First-principles data

Task: estimate the PBEsol result for B2 caesium chloride(110) surface (t_film = 14.4 Å).
Answer: surface energy 0.2 J m-2

Q: What does PBE give for the (110) surface of HfTiGe2Si2 [F222] (8.7 Å film)?
A: The surface energy is 1.8 J m-2.

Q: What does optB88-vdW give for β-platinous iodide(010) surface (t_film = 12.8 Å)?
A: The surface energy is 0.5 J m-2.

Q: What does MACE-MPA-0 (machine-learned potential) give for BaAg2S2(11-20) surface [P-3m1] (t_film = 6.5 Å)?
A: The surface energy is 0.4 J m-2.

Q: What does PBEsol+D3(BJ) give for CaGeN2(110) surface [I-42d] (t_film = 5.7 Å) (remark: doubtful: it includes the strain energy of another functional's geometry)?
A: The surface energy is 1.8 J m-2.

Q: What does r2SCAN give for MoGeSi(010) surface [Fdd2] (t_film = 6.6 Å)?
A: The surface energy is 1.6 J m-2.

Task: estimate the EAM (force field) result for Al2Cu(010) surface [Cmcm] (t_film = 5.8 Å).
Answer: surface energy 1.3 J m-2

Q: What does PBEsol give for rhombohedral nickel monoselenide(11-20) surface (t_film = 14.8 Å)?
A: The surface energy is 0.7 J m-2.